compound  system  theory  remark  result
hydroxylated m-ZrO₂(-111), bridging OH coverage 4.5 nm⁻²  reaction C4H9O2* + H* → C4H10O2 at a full inhibitor layer of butanal (bound by butanal + H* → C4H9O*; 3.0 per nm²), simulation cell cross-section 1.33 nm²  r²SCAN+rVV10  this method missed its lab check on layers' densities and losses; the reference surface relaxed to a lower form  activation energy barrier 0.99 eV; E_rxn, adsorbed final state 0.76 eV; ΔEr (gaseous product desorbed) 2.60 eV; E_des of the gaseous product 1.84 eV
Cu(100) with 1.0 H per nm² on its terrace  etch step *Cu + *H → CuH(g) (the Cu is an adatom, and takes H from the terrace), 1.01 nm² cell  RPBE//r²SCAN+rVV10  not checked against measurements; a higher saddle may lie on the way  activation energy Ea 0.23 eV; reverse activation barrier relative to the adsorbed products 0.06 eV; overall barrier including desorption (largest rise from any state to a later one) 2.02 eV
(100)-oriented HfF₄ surface  ligand transfer F* + AlCl(CH3)2 → CH3* + AlFCl(CH3), which hands CH3 to a top Hf atom (originally bonded to 6 F), 1.52 nm^2 surface supercell  ωB97M-V//r²SCAN+rVV10  r2SCAN+rVV10 missed its lab check on barriers; a higher saddle may lie on the way; a lower path may exist; the barrier may be largely the molecule's release from another site  intrinsic barrier from the adsorbed state 1.21 eV; transition-state energy relative to the separated reactants -0.60 eV; reverse activation barrier relative to the adsorbed products 0.96 eV; overall barrier including desorption (largest rise from any state to a later one) 2.12 eV
methyl-functionalized amorphous SiO₂ (model of SiOCH) with 2.8 Si-CH₃/nm² and 1.4 OH/nm²  reaction OH* + MeSO3H → O3SMe* + H2O (MeSO3H = methanesulfonic acid), simulation cell cross-section 1.45 nm²  rev-vdW-DF2//r²SCAN+rVV10  r2SCAN+rVV10 missed its lab check on barriers; a higher saddle may lie on the way; a lower path may exist; one patch of a glass that a learned potential made; the saddle covers only part of the step; the slab may have a lower form  transition-state energy relative to the adsorbed state 0.96 eV; transition-state energy relative to the separated reactants 0.05 eV
Si0.5Ge0.5(100)-(2×1), with one H on each dimer atom  etch step (*Ge)2GeF2 + HF(g) → (*Ge)GeF3 + *GeH (HF breaking the Ge-Ge back bond; once the site has reacted with 1 HF), 1.22 nm² cell  ωB97M-V//r²SCAN+rVV10  r2SCAN+rVV10 missed its lab check on barriers; one random arrangement of the alloy  intrinsic barrier from the adsorbed state 2.13 eV; transition-state energy relative to the separated reactants 1.69 eV; reverse barrier 1.82 eV
β-Si3N4(0001) with 6.0 NH2 and 6.0 NH per nm²  reaction N-H* + Hf(OMe)4 → N-Hf(OMe)3* + MeOH (first ligand exchange), 1.50 nm² cell  r²SCAN+rVV10  this method missed its lab check on barriers  forward reaction barrier from the adsorbed state 0.78 eV; transition-state energy relative to the separated reactants -0.46 eV; Ea,rev (from adsorbed products) 0.28 eV; overall energy barrier including desorption (largest rise from any state to a later one) 1.37 eV
amorphous TiO2 with 4.1 OH per nm², carrying the product of O-H* + Ru(tmm)(CO)3 → O-Ru(CO)3(tmm·H)*  reaction Ru(CO)3(tmm·H)* + H2 → Ru(CO)2(tmm·H)(H2)* + CO, 1.46 nm² cell  rev-vdW-DF2//r²SCAN+rVV10  not checked against measurements; a lower path may exist; one patch of a glass that a learned potential made  transition-state energy relative to the adsorbed state 1.56 eV; transition-state energy relative to the separated reactants 1.52 eV
β-ZrF₄ (100) surface  ligand transfer F* + AlCl(CH3)2 → CH3* + AlFCl(CH3), which hands CH3 to a top Zr atom (originally bonded to 6 F; already with 2 CH3 in place of as many F), 1.54 nm^2 surface supercell  r²SCAN+rVV10  this method missed its lab check on barriers; a higher saddle may lie on the way; a lower path may exist; the barrier may be largely the molecule's release from another site; the saddle may be that of another motion  intrinsic barrier from the adsorbed state 2.13 eV; transition-state energy relative to the separated reactants 0.53 eV; Ea,reverse relative to an intermediate 1.21 eV
Si(110) at 1 ML H coverage (one H on every top-layer Si)  reaction Si-H* + BCl3 → Si-BCl2* + HCl, simulation cell cross-section 1.25 nm²  rev-vdW-DF2//r²SCAN+rVV10  r2SCAN+rVV10 missed its lab check on barriers  transition-state energy relative to the adsorbed state 1.83 eV; transition-state energy relative to the separated reactants 1.55 eV
otherwise H-covered 4H-SiC(0001) with bilayer steps  reaction SiH4(g) → SiH3* + H* (dissociative adsorption; SiH3 goes to the C atom and H to the Si atom) at an atom of a step's edge and the lower terrace's nearest (bare C and bare Si), 2.62 nm² cell  r²SCAN+rVV10  this method missed its lab check on barriers  forward reaction barrier from the adsorbed state 0.14 eV; transition-state energy relative to the separated reactants -0.07 eV; reverse barrier 3.20 eV; overall activation energy, largest rise from any state to a later one 0.14 eV
amorphous Ta2O5 with 4.7 OH per nm²  reaction O-H* + HfCp(OMe)3 → O-Hf(C5H5)(OMe)2* + MeOH (HfCp(OMe)3 = (cyclopentadienyl)trimethoxohafnium), 1.27 nm² cell  optB88-vdW//r²SCAN+rVV10  r2SCAN+rVV10 missed its lab check on barriers; includes a rearrangement of the surface; one patch of a glass that a learned potential made; the slab has a lower form  transition-state energy relative to the adsorbed state 0.44 eV
H-covered 2×2 In₀.₅Ga₀.₅P(001) surface  reaction In(CH3)3(g) + H* → In(CH3)2* + CH4(g) (exchange with a surface group; the molecule's C atom bonds to the surface group's H atom, and the rest of the molecule stays on the surface) at a surface P atom, one H atom per surface dimer, 1.28 nm² supercell  ωB97M-V//r²SCAN+rVV10  not checked against measurements; one random arrangement of the alloy  forward reaction barrier from the adsorbed state 1.12 eV; transition-state energy relative to the separated reactants 0.05 eV; Ea,rev (from adsorbed products) 1.53 eV; overall energy barrier including desorption (largest rise from any state to a later one) 1.12 eV
TiN(111), with a full layer of O in the places of the next N, and H on one O in three  reaction O-H* + MoO2Cl2 → O-MoO2Cl* + HCl (first ligand exchange), periodic surface cell, 0.93 nm²  rev-vdW-DF2//r²SCAN+rVV10  r2SCAN+rVV10 missed its lab check on barriers; the path was followed in a higher electronic state  forward reaction barrier from the adsorbed state 0.77 eV; transition-state energy relative to the separated reactants -0.19 eV; barrier for the back reaction out of an intermediate 0.50 eV; overall energy barrier including desorption (largest rise from any state to a later one) 0.82 eV
fluorinated (0001)-oriented alpha-phase Al₂O₃, fluorine areal density 10.2×10¹⁴ cm⁻²  ligand transfer F* + Hhfac → hfac* + HF, which hands hfac to a top Al atom (originally bonded to 2 O and 2 F), 1.37 nm^2 surface supercell  RPBE//r²SCAN+rVV10  r2SCAN+rVV10 missed its lab check on barriers; the starting site has a lower form  intrinsic barrier from the adsorbed state 1.01 eV; transition-state energy relative to the separated reactants 1.12 eV; reverse activation barrier relative to the adsorbed products 0.20 eV; overall barrier including desorption (largest rise from any state to a later one) 1.12 eV
amorphous Hf2Si2O5N2  reaction Si-N + NH3 → Si-NH2 + H-N of one molecule with one Si-N bond, at the bond with the lowest transition state found  rev-vdW-DF2 on r²SCAN+rVV10 geometries  barely checked against measurements; a learned potential made the glass; probably about 0.2 eV too low, to judge by coupled cluster on molecules; the search is unsure in glasses with a metal; a higher saddle may lie on the way; includes the molecule's move from another atom, where it may react more easily  transition-state energy above the molecule's lowest state beside the bond 0.38 eV
bare Co(0001)  reaction MoOF4 → MoF4* + O*, 0.84 nm² cell  r²SCAN+rVV10  this method missed its lab check on barriers; a higher saddle may lie on the way; a lower path may exist; a structure isn't fully relaxed; the adsorbed molecule has a nearly broken bond  transition-state energy relative to the adsorbed state 0.77 eV